DFT results

Al(N(CH$_3$)$_2$)3* + RhCl(CO)$_2$* → Al(N(CH$_3$)$_2$)3Cl* + Rh(CO)$_2$* on the Al/Rh-terminated RhAl(110) surface by rev-vdW-DF2 -> Rh-Cl distance in the transition state (breaking bond) 2.67 Å, Al-Cl distance in the transition state (forming bond) 2.73 Å, magnitude of the transition state's imaginary frequency (rigid slab) 100 cm-1, net Bader charge on the adsorbate in the transition state -1.44 e, zero-point correction to the forward barrier 0.03 eV
reaction RhCl(CO)$_2$* + B* → Rh(CO)$_2$* + BCl* on the Rh(111) surface by rev-vdW-DF2 -> Rh-Cl distance in the transition state (breaking bond) 2.28 Å, Cl-B distance in the transition state (forming bond) 2.93 Å, magnitude of the transition state's imaginary frequency (rigid slab) 21 cm-1, net Bader charge on the adsorbate in the transition state -0.05 e, zero-point correction to the forward barrier 0.00 eV